DFT results

hexagonal boron nitride, Ru_B by DD-RSH-CAM (remark: less sure for a partly filled d or f shell; a charge may not be stable) -> ε(+1/+2) − Ev 0.27 eV, Ec − ε(+1/+2) 6.46 eV, ε(-2/-1) − Ev 6.08 eV, Ec − ε(-2/-1) 0.65 eV, ε(-3/-2) − Ev 6.28 eV, Ec − ε(-3/-2) 0.45 eV
rutile GeO2 (space group P42/mnm), C on Ge's site by r²SCAN with HSE06 band edges + a polaron self-interaction correction (remark: the host's gap may be too narrow; the carriers probably lie mostly on the host's atoms) -> ε(0/+1) − Ev 1.16 eV, Ec − ε(0/+1) 2.59 eV
diamond cubic silicon (space group Fd-3m), H_i, net spin 0 μB at charge +1 and 1 μB at charge 0 by DD-r²SCAN (remark: one charge is never the lowest (negative U)) -> ε(0/+1) − Ev 0.87 eV, Ec − ε(0/+1) 0.27 eV [expt.: Si (Fd-3m): defect level below the conduction band = 0.16 eV (for H, donor, isolated interstitial hydrogen), defect level below the conduction band = 0.18 eV (single crystal, for H, donor, bond-centred interstitial H, DLTS and muon spin rotation)]
4H-silicon carbide, K_C, on the 2b site with 4 Si neighbours at a mean 1.88 Å by DFT-HSE06 (remark: a lower state may be missing; a charge may not be stable; the host's gap may be too narrow) -> ε(+3/+4) − Ev 1.02 eV, Ec − ε(+3/+4) 2.11 eV, ε(+2/+3) − Ev 1.15 eV, Ec − ε(+2/+3) 1.99 eV
cuprite (copper(I) oxide), H_i-H_i complex, in its lowest form at each charge by DD-r²SCAN (remark: not checked against measurements) -> ε(0/+1) − Ev 0.20 eV, pressure coefficient of the (+1/0) transition level relative to the valence band maximum -22 meV/GPa, pressure coefficient of EC − ε(+1/0) 42 meV/GPa
monoclinic hafnia (space group P2_1/c), Si_Hf-Cu_i complex, in its lowest form at each charge by DD-r²SCAN (remark: not checked against measurements) -> ε(+2/+3) − Ev 0.93 eV, pressure coefficient of the (+3/+2) transition level relative to the valence band maximum -12 meV/GPa, pressure coefficient of EC − ε(+3/+2) 20 meV/GPa
zinc-blende GeSi, Er_Si by r²SCAN with HSE06 band edges (remark: not converged with the cell's size; a charge may not be stable; this method missed its lab check; 4f levels left out) -> ε(0/+1) − Ev 0.28 eV, Ec − ε(0/+1) 0.82 eV, ε(-1/0) − Ev 0.48 eV, Ec − ε(-1/0) 0.61 eV
Re_W–V_Se complex in free-standing monolayer 2H-WSe2 by r²SCAN+rVV10 (remark: such values missed their lab check) -> ε(0/+1) − Ev 0.28 eV, Ec − ε(0/+1) 1.42 eV, defect level ε(+1/0) with respect to the vacuum level -5.06 eV, ε(-1/0) − Ev 1.40 eV, Ec − ε(-1/0) 0.30 eV, defect level ε(0/-1) with respect to the vacuum level -3.95 eV